compound; symmetry; case; method; remark; result
In5PBi2Sb2; I-4m2, No. 119; -; PBEsol; -; N(E) within ~0.2 eV of E_F 0.068 states/eV per atom
double perovskite Ba2CdWO6; -; at a pressure of 3 GPa; PBEsol; -; "unit cell dimension a 8.275 angstrom; theoretical density 7.816 g/cm^3; average nearest-neighbor distance 2.149 angstrom; shortest W nearest-neighbour distance 1.915 angstrom; longest W–X distance (X = first-shell neighbor) 1.915 angstrom; volumetric change -2.084 %"
ordered Cs0.5Na0.5CdP; P4mm, No. 99; -; PBEsol; -; formation energy per atom -0.30 eV atom⁻¹
CaAuSb; P6_3mc, No. 186; -; r2SCAN; doubtful: the average over energy may be far from the value at the Fermi level itself, and can even change the other way; N(E) within ~0.2 eV of E_F 0.052 states/eV per atom